Computed values

NiAs-type IrSn [P6$_{3}$/mmc] | LDA | lowest zone-centre optic mode frequency (negative when imaginary) 106.4 1/cm
VNi$_{5}$ [P4/mmm] | PBEsol | lowest zone-centre optic mode frequency (negative when imaginary) 114.3 1/cm